calcium indium germanide CaIn2Ge2 (space group P-3m1, #164) by DFT-PBEsol => ΔEf -0.30 eV per atom
PbGe2 (space group Imm2) by vdW-DF3-opt1 => ΔEf 0.21 eV per atom
Nb2PtS4Se2 (space group P3m1) by mBEEF (remark: doubtful: it includes the strain energy of another functional's geometry) => ΔEf -0.74 eV per atom
CoPt3Al4 (space group R3) by PET-OMat-S (machine-learned potential) => ΔEf -0.89 eV per atom